Crystal	Space group	Case	Functional	Remark	Result	measured
Pa3 Pt1(110) surface	Pnma	-	DFT-r2SCAN	-	E_surf 1.38 J m⁻²	-
Na1 Pb1	P4/mmm	-	DFT-r2SCAN	-	ΔEf -0.22 eV atom⁻¹	Na1 Pb1 (I41/acd): formation enthalpy -45.9 kJ/mol (298 K)
Be2 Ni1 Pt1(331) surface	Fm-3m	non-spin-polarized	DFT-r2SCAN	-	E_surf 2.27 J m⁻²	-
N36 Na11 Zr24(0001) surface	P-31m	-	DFT-r2SCAN	-	E_surf 1.71 J m⁻²	-
K3Mo2O8	C2/m	-	r2SCAN+U	-	mean atomic volume 17.2 Å³/atom	-
Nb7 O20 V1	Immm	non-spin-polarized	DFT-r2SCAN	-	calculated band gap 1.98 eV	-
Si3 Y2(001) surface	Amm2	-	r2SCAN+rVV10	-	E_surf 0.97 J m⁻²	-
Cd6 Cu1 Mg24 S32 Tl1	P-43m	-	r2SCANh	-	ΔEf -1.42 eV atom⁻¹	-
B2 Hf1 O6 Zn1	R-3	-	r2SCANh	-	calculated band gap 6.25 eV	-
M-fergusonite DyTaO4(010) surface	-	against: InP	HSE06, as a correction to r2SCAN	4f levels left out	HSE06-calculated ionization energy (IE) 8.63 eV; EA (HSE06) 2.92 eV	-
Cs1 Ir2 Si2	I4/mmm	-	r2SCAN+rVV10	-	B0 53 GPa	-
Hf4Ga3	I-43d	-	DFT-r2SCAN	-	shear modulus G 58 GPa; Young modulus 151 GPa	-
In6 Li4 Se11	C2	-	r2SCAN+rVV10	-	shear modulus G 15 GPa; Young modulus 39 GPa	-
F30 O6 Te7	P-1	-	r2SCAN+rVV10	-	ΔEf -2.00 eV atom⁻¹	-
Fe1 Ge1 Ni1	F-43m	-	DFT-r2SCAN	-	ΔEf -0.08 eV atom⁻¹	-
Ba1 Cu1 Lu1 Se3	Cmcm	-	DFT-r2SCAN	-	magnetic moment per atom 0.00 Bohr magnetons per atom	-
Sn3 Y5(10-12) surface	P63/mcm	-	DFT-r2SCAN	-	electron work function 3.64 eV	-
N5 Y6(131) surface	C2/m	-	DFT-r2SCAN	-	ΔE_ads of undissociated H2 at the r²SCAN level -0.10 eV	-
Ge2 La2 Sc1 Ti1	Immm	-	DFT-r2SCAN	-	mean atomic volume 25.0 Å³/atom	-
HfTiN2	P63/mmc	-	DFT-r2SCAN	-	magnetic moment per atom 0.00 Bohr magnetons per atom	-
Hf2 S1 Sb2 Sc2 Sr1	I4/mmm	-	DFT-r2SCAN	-	shear modulus G 42 GPa; Young modulus 106 GPa	-
VRe5N3	P63mc	-	DFT-r2SCAN	-	magnetic moment per atom 0.00 Bohr magnetons per atom	-
Al7 Cl2 I3 Te8	P1	-	r2SCAN+D4	-	ΔEf -0.74 eV atom⁻¹	-
Hf3 Mn1 Se7	P-3	-	r2SCAN+U	-	mean atomic volume 25.2 Å³/atom	-